DFT results

Formula; System; Theory; Result
atomic F on the stepped Mo(321) surface; 1.8 F atoms/nm², most stable site; rev-vdW-DF2; "largest shift in a host atom's position 0.11 Å; energy cost of distorting the host lattice 0.10 eV"
transition state for diffusion of O into the Al-terminated θ-CuAl2(001) surface; the most weakly bound atom of an adsorbed layer of 5.5 O atoms/nm² (4 per cell), with the others left on the surface, between its most stable site up to 2.15 Å deep and that 2.15 to 4.3 Å deep; rev-vdW-DF2; "maximal host-lattice displacement u_max produced jointly by all O atoms in the cell 0.77 Å; substrate distortion energy E_dist per cell from all oxygen atoms combined 1.42 eV"